Computed values

When Mn2LaAs2 [I4/mmm, #139] is calculated with r2SCAN meta-GGA, the average partial charge on lanthanum by Bader partitioning is 1.50 e, the average partial charge on manganese by Bader partitioning is 0.68 e and the average partial charge on arsenic by Bader partitioning is -1.43 e.
We ran r2SCAN meta-GGA on AlGaCu6 [Pmm2, #25] and found that its average partial charge on copper by Bader partitioning is -0.31 e, its average partial charge on gallium by Bader partitioning is 0.26 e and its average partial charge on aluminum by Bader partitioning is 1.60 e.
When AgCuBaSb2 [P4/nmm, #129] is calculated with r2SCAN+rVV10, the average partial charge on barium by Bader partitioning is 1.28 e, the average partial charge on copper by Bader partitioning is -0.13 e, the average partial charge on silver by Bader partitioning is -0.16 e and the average partial charge on antimony by Bader partitioning is -0.49 e.
We ran r2SCAN meta-GGA on hcp lithium metal [P6_3/mmc, #194] and found that its average partial charge on lithium by Bader partitioning is 0.83 e.
When Pu2BaK2O7 [I4/mmm, #139] is calculated with r2SCAN+U, the average partial charge on potassium by Bader partitioning is 0.86 e, the average partial charge on barium by Bader partitioning is 1.59 e, the average partial charge on plutonium by Bader partitioning is 2.57 e and the average partial charge on oxygen by Bader partitioning is -1.21 e.
We ran r2SCAN+rVV10 on C32H24N2O8Rh2 [C2/m, #12] and found that its average partial charge on nitrogen by Bader partitioning is -1.27 e, its average partial charge on hydrogen by Bader partitioning is 0.07 e, its average partial charge on rhodium by Bader partitioning is 1.10 e, its average partial charge on carbon by Bader partitioning is 0.25 e and its average partial charge on oxygen by Bader partitioning is -1.17 e.
When CoTi3Hf3Te2 [P-62m, #189] is calculated with r2SCAN meta-GGA, the average partial charge on hafnium by Bader partitioning is 0.97 e, the average partial charge on titanium by Bader partitioning is 0.90 e, the average partial charge on cobalt by Bader partitioning is -2.24 e and the average partial charge on tellurium by Bader partitioning is -1.68 e.
We ran r2SCAN meta-GGA on BiGeF5 [P1, #1] and found that its average partial charge on bismuth by Bader partitioning is 2.30 e, its average partial charge on germanium by Bader partitioning is 1.53 e and its average partial charge on fluorine by Bader partitioning is -0.77 e.
We ran r2SCAN meta-GGA on CuNiY2C [P4/mmm, #123] and found that its average partial charge on yttrium by Bader partitioning is 1.66 e, its average partial charge on nickel by Bader partitioning is -0.34 e, its average partial charge on copper by Bader partitioning is -1.35 e and its average partial charge on carbon by Bader partitioning is -1.63 e.
We ran r2SCAN meta-GGA on NiMg2Ge2 [C2/m, #12] and found that its average partial charge on magnesium by Bader partitioning is 1.61 e, its average partial charge on nickel by Bader partitioning is -0.78 e and its average partial charge on germanium by Bader partitioning is -1.21 e.
We ran r2SCAN meta-GGA on BiZrHf [P4/nmm, #129] and found that its average partial charge on hafnium by Bader partitioning is 0.55 e, its average partial charge on zirconium by Bader partitioning is 1.14 e and its average partial charge on bismuth by Bader partitioning is -1.69 e.
When GaZn2Sr2 [C2/c, #15] is calculated with r2SCAN meta-GGA, the average partial charge on strontium by Bader partitioning is 1.26 e, the average partial charge on zinc by Bader partitioning is -0.77 e and the average partial charge on gallium by Bader partitioning is -0.99 e.
When Ba8Au2S [C2/m] is calculated with r2SCAN meta-GGA, the average partial charge on barium by Bader partitioning is 0.61 e, the average partial charge on gold by Bader partitioning is -1.65 e and the average partial charge on sulfur by Bader partitioning is -1.59 e.
When yttrium barium copper oxide [Pmmm, #47] is calculated with r2SCAN meta-GGA, the average partial charge on barium by Bader partitioning is 1.55 e, the average partial charge on yttrium by Bader partitioning is 2.25 e, the average partial charge on copper by Bader partitioning is 1.11 e and the average partial charge on oxygen by Bader partitioning is -1.24 e.
We ran r2SCAN+rVV10 on Al4(P2S6)3 [C2] and found that its average partial charge on aluminum by Bader partitioning is 2.33 e, its average partial charge on phosphorus by Bader partitioning is 1.30 e and its average partial charge on sulfur by Bader partitioning is -0.95 e.
When Ba2Ta6O21Te2 [C2/m, #12] is calculated with r2SCAN meta-GGA, the average partial charge on barium by Bader partitioning is 1.69 e, the average partial charge on tantalum by Bader partitioning is 3.06 e, the average partial charge on tellurium by Bader partitioning is 2.36 e and the average partial charge on oxygen by Bader partitioning is -1.26 e.